DFT results

Task: estimate the B3LYP-D4/C-PCM result for the second transition state in the aqueous cleavage of the Si-Si bond of Si(SiH3)(OH)2-SiH3 (a cluster model of silicon) by OH⁻ (no further explicit waters, etchant at 1 mol/L, associative path; at this point: Si-Si breaks).
Answer: Si-Si distance (bond to the leaving group) 2.987 Å and magnitude of the imaginary frequency 112 cm-1

Q: What does r2SCAN with semicore states give for an In atom (bonded to 6 O at 2.06 to 2.33 Å) (the lower in coupling of 2 such) in amorphous InZnO_x (In/Zn = 2/1) (defect-free, melt-quenched sample 6) (remark: such values missed their lab check, which had only other elements; a learned potential made the glass)?
A: The quadrupole coupling C_Q of ¹¹⁵In is -249 MHz.

Q: What does HISS give for a Hf vacancy (VHf) in ordered Hf0.5Zr0.5O2 (Pc) (net spin moment: 0 μB for charge 0, 1 μB for charge -1) (remark: the same atoms are lower as another defect; a lower electronic state was found; the carrier changes its orbital on the way; one vibration describes it poorly; such barriers missed their lab check, and real ones can be far lower)?
A: The Marcus capture barrier (electron capture at charge 0) is 0.03 eV.

Q: What does hybrid DFT (HSE06) give for the N-Ge pair (NC–GeC) in cubic diamond (carbon) (lowest-energy structure taken separately for each charge)?
A: The transition level above the valence band top at a hydrostatic volume change of -1.5% (+1/0) is 3.748 eV, the transition level above the valence band top at a hydrostatic volume change of +1.5% (+1/0) is 3.583 eV, the transition level above the valence band top at -2% biaxial strain in the (001) plane in the most favourable orientation (+1/0) is 3.484 eV, the transition level above the valence band top at +2% biaxial strain in the (001) plane in the most favourable orientation (+1/0) is 3.107 eV, the transition level above the valence band top at -1% strain under uniaxial stress along [110] in the most favourable orientation (+1/0) is 3.605 eV and the transition level above the valence band top at +1% strain under uniaxial stress along [110] in the most favourable orientation (+1/0) is 3.447 eV.

Q: What does HSE06 ΔSCF give for an O atom (bonded to 1 H at 0.97 Å and 1 Si at 1.58 Å with an angle of 128°; bonded to the added H; 4.2 Å into the amorphous SiO2 from the interface) at an O vacancy with added H (charge +3; 4.6 Å into the amorphous SiO2 from the interface) in a stack of amorphous SiO2 on amorphous InGaZnO4 (model 2) (remark: atoms' shifts narrowly missed their lab check; one small model of the interface; includes a wider rearrangement of the stack; atoms move off their sites; the passivant doesn't stay bonded at the defect; includes this model's interface dipole)?
A: The core-level O 1s binding-energy shift (relative to the mean line inside the amorphous InGaZnO4 without the defect) is 3.61 eV.

Task: estimate the r2SCAN+rVV10 result for a Cl atom (bonded to 4 Ta of the surface) of reacted TaCl5 (split into Cl3Ta (on Ta) and 2 × Cl (on Ta)) on clean Ta(110) (surface coverage 0.81 nm⁻²) (remark: other products may be lower).
Answer: shortest bond length Cl-Ta (to the surface) 2.54 Å, longest bond length Cl-Ta (to the surface) 2.97 Å and height above the adsorbate-free surface's top heavy atom 1.9 Å

Task: estimate the HSE06 on r2SCAN+rVV10 geometries result for Janus monolayer SnGeTe2 of SnS type with Ge–Te in the top sublayer and Sn–Te in the bottom sublayer (coherent switching, fixed cell) (remark: not checked against measurements; not at this method's own saddle).
Answer: switching barrier 90.92 meV per 4-atom cell

Task: estimate the r2SCAN on r2SCAN+rVV10 geometries result for one NO molecule in amorphous SiO2 with one OH group to six Si (modelled as Si36O75H6) (at one cell's bottleneck, in a ring of 7 Si and 7 O atoms, centred 2.02 Å from the nearest atom of the undisturbed glass, closest contact O to H 2.38 Å) (remark: not checked against measurements; the glass is a bond-switching model; the search can miss sites where the gas takes an electron or reacts; the top is approximate, as no saddle converged).
Answer: barrier to permeation (highest point of the easiest path through the glass, relative to the free gas) 1.02 eV and barrier to diffusion (highest point of the easiest path through the glass, relative to the lowest site) 1.14 eV

Task: estimate the HISS result for interstitial O near the interface of amorphous ZrO2 on amorphous Al2O3 (4.3 Å into the amorphous ZrO2 from interface 1, bonded to 1 O + 2 Zr at charge +2, bonded to 3 Zr at charge -2) (remark: one site in one model; its depth differs with its charge; the same calculation in HSE06 missed its lab check).
Answer: effective correlation energy U (charge 0) 1.66 eV and effective correlation energy U (charge -1) -1.13 eV

Task: estimate the r2SCAN on PBEsol geometries result for randomly placed Si atoms on Co sites in Co2Si (Pnma) (12.0 per 100 lattice sites, or 18% of the Co sites, begun with parallel moments) (remark: any ferromagnetism of this host is weak, and may not be real; a cell changed shape, which a film might not allow; this functional tends to overestimate metals' moments).
Answer: density of states at the Fermi level 0.45 states/(eV atom)

Task: estimate the r2SCAN with semicore states result for a Ga atom (bonded to 5 O at 1.87 to 2.00 Å) in amorphous GaZnO_x (Ga/Zn = 2/1) (defect-free, melt-quenched sample 5) (remark: such values missed their lab check; a learned potential made the glass).
Answer: quadrupole coupling C_Q of ⁷¹Ga 19.6 MHz

Q: What does r2SCAN+rVV10 give for the etch step (*Ge)Si(OH)3 + HF(g) → *GeH + SiF(OH)3(g) (HF breaking the last Si-Ge back bond) on (111)-oriented germanium in which every top surface atom carries one H atom (lateral cell size: 1.25 nm²) (remark: not checked against measurements)?
A: The adsorption energy before reaction (negative if bound) is -0.54 eV, the reaction energy (from the separated reactants to the separated products) is -1.15 eV, the reaction energy (from the separated reactants to the adsorbed products, before desorption) is -1.41 eV and the desorption energy of the gaseous product is 0.26 eV.